Within PET-OMat-S (machine-learned potential), CoGe2 (Cmce) (+0.75% biaxial strain in the (001) plane) (remark: without LO-TO splitting) is found to have an ω_max(Γ) of 268 cm^-1. Ca2Pd3Au (R-3m) was studied in MACE-MPA-0 (machine-learned potential) (remark: without LO-TO splitting), where its ω_max(Γ) equals 213 cm^-1. Within CHGNet 0.3.0 (machine-learned potential), NbVB8 (C2/m) (external pressure of 6 GPa) (remark: without LO-TO splitting) is found to have an ω_max(Γ) of 899 cm^-1. Sn3Ge4C (P3m1) (external pressure of 1.5 GPa) was studied in DFT-PBEsol (remark: without LO-TO splitting), where its ω_max(Γ) equals 571 cm^-1. B5N4P (Imm2) was studied in PET-OMAD-S (machine-learned potential) (remark: without LO-TO splitting), where its ω_max(Γ) equals 1098 cm^-1. Within DFT-r2SCAN, Mo2RhAl (Pmmm) (remark: without LO-TO splitting) is found to have an ω_max(Γ) of 348 cm^-1. Rb2SrCd2O4 (C2/m) was studied in DFT-PBEsol (remark: without LO-TO splitting), where its ω_max(Γ) equals 488 cm^-1. TiNbN (P4/nmm) was studied in DFT-HSE06 (remark: without LO-TO splitting), where its ω_max(Γ) equals 618 cm^-1. Within DFT-HSE06, BaMg6In2 (P4/mmm) (remark: without LO-TO splitting) is found to have an ω_max(Γ) of 242 cm^-1. Pb2BiNbO6 (P4/mmm) was studied in PET-OMat-S (machine-learned potential) (remark: without LO-TO splitting), where its ω_max(Γ) equals 675 cm^-1. HfMn3P2 (I4mm) (lattice fixed to that of HfTi3P2) was studied in MACE-MPA-0 (machine-learned potential) (remark: without LO-TO splitting), where its ω_max(Γ) equals 283 cm^-1. MgNiTh2N4 (Pmm2) was studied in MACE-MPA-0 (machine-learned potential) (remark: doubtful: it relaxed to a cell whose proportions differ from the given one's by over 8%; without LO-TO splitting), where its ω_max(Γ) equals 551 cm^-1.